Simulation summary

Crystal & Symmetry & Theory & Mean electronic dielectric constant ε$_{∞}$ & experiment \\
\hline
wurtzite aluminium nitride & P6$_{3}$mc & DFT (LDA) & 4.473 & electronic permittivity 4.6 \\